Calculated properties

According to HSE06 hybrid DFT, NbSi2Ti [Pmc2_1] (remark: doubtful: it includes the strain energy of another functional's geometry) has a formation energy from the elements of -0.75 eV/atom.

According to GFN1-xTB (tight binding), Al6GaP7 [R3m] (remark: without LO-TO splitting) has a top zone-centre optical mode of 421 cm-1.